First-principles data

- amorphous phase of InGaZnO$_{4}$ (3 K/ps quench), Zn atom (bonded to 4 O; to 5 O without the defect; 2.12 Å from the defect) at an O vacancy (charge +2; the missing O was bonded to 2 In, 1 Ga and 1 Zn; nearest metals In at 2.0 Å, Zn at 2.1 Å, Ga at 2.3 Å, In at 2.8 Å and In at 2.8 Å): HSE06 on r2SCAN geometries (remark: such values missed their lab check; a learned potential made the glass; includes a lasting rearrangement of the glass; the sign means little, as η is near 1) C_Q(⁶⁷Zn) -25.6 MHz